r²SCAN run on N4 Nb2 Ni1 (P-1) finished: crystallographic density Dx = 5.94 g cm⁻³, signed distance to the hull of all other phases (positive above) = 86 meV/atom, cohesive energy (E_coh) = 5.97 eV atom⁻¹, total density of states (TDOS) at EF = 0.19 per eV per atom
r²SCAN run on Cs4PtAu2 (Pnma) finished: crystallographic density Dx = 6.26 g cm⁻³, signed distance to the hull of all other phases (positive above) = 42 meV/atom, cohesive energy (E_coh) = 2.41 eV atom⁻¹, total density of states (TDOS) at EF = 0.65 per eV per atom